Simulation summary

Crystal, Case, Theory, Remark, Electric field across the film thickness (negative when opposing the polarisation) [MV/cm]
(001)-oriented polar orthorhombic Hf0.5Zr0.5O2 (space group Pca2_1) between short-circuited (110)-oriented molybdenum electrodes, "8 cation planes thick, ordered alloy, bcc Mo strained to fit the film, abrupt single-domain model, polarization counted from cubic fluorite, with Ti in place of all the outermost cations at its top interface, polarized away from the top interface", PBEsol on r²SCAN+rVV10 geometries, not checked against measurements, 1.1